Task: estimate the rev-vdW-DF2 result for the dissociation of adsorbed CH<sub>3</sub>C(CH<sub>2</sub>)NH<sub>2</sub> into adsorbed CH<sub>2</sub>C(CH<sub>2</sub>)NH<sub>2</sub> and H on Mo/N-terminated β-Mo<sub>2</sub>N(001).
Answer: C–H distance in the transition state, breaking bond 1.52 Å, imaginary frequency of the transition state (magnitude, rigid slab) 898 cm-1, Q<sub>ads</sub>^TS (Bader, net) -0.72 e and ZPE correction to E<sub>a</sub>,fwd -0.12 eV